formula; system; functional; remark; mean energy of the lowest majority-spin Mo d level in the conduction band (above the valence band edge) [eV]; bottom of the lowest majority-spin Mo d level in the conduction band (above the valence band edge) [eV]; top of the lowest majority-spin Mo d level in the conduction band (above the valence band edge) [eV]; fractional occupation of the lowest-energy majority-spin Mo d level in the CB [%]; share on Mo of the lowest majority-spin Mo d level in the conduction band [%]
bulk SnO2 (P42/mnm) in which Mo substitutes for 4.17 mol% of the Sn (dopant density 1.1×10²¹ cm⁻³); non-SOC calculation, ordered array of neutral impurities, host at its undoped r2SCAN lattice constants; r²SCAN; "not checked against measurements; dopant states pin the Fermi level, so the carrier count is an estimate"; 2.16; 2.14; 2.19; 93; 71